Computed values

TASK gives a V_O–N complex near the a-Al$_{2}$O$_{3}$/bixbyite In$_{2}$O$_{3}$(001) interface (distance to interface 1: 7.3 Å, bixbyite In$_{2}$O$_{3}$ side) (remark: one site in one model; the defect moves or rebonds away from this site; an unsure charge correction; the same calculation in HSE06 missed its lab check) an ε(+5/+4) relative to the valence band maximum of bixbyite In$_{2}$O$_{3}$ of 0.00 eV and an ε(+4/+2) relative to the valence band maximum of bixbyite In$_{2}$O$_{3}$ of 0.44 eV.